1. rhombohedral potassium lanthanum oxide (KLaO₂) (space group R-3m): G₀W₀@r²SCAN calculated excess of the least direct gap over the band gap by G0W0, before the exciton 0.00 eV
2. rhombohedral Ga₄B₆O₁₅ (space group R3): G₀W₀@r²SCAN calculated excess of the least direct gap over the band gap by G0W0, before the exciton 0.32 eV
3. tetragonal RbZn₂PS (space group I4mm): G₀W₀@r²SCAN calculated excess of the least direct gap over the band gap by G0W0, before the exciton 0.04 eV
4. KLaMgMoO6 (space group P21/m): G₀W₀@r²SCAN calculated excess of the least direct gap over the band gap by G0W0, before the exciton 0.08 eV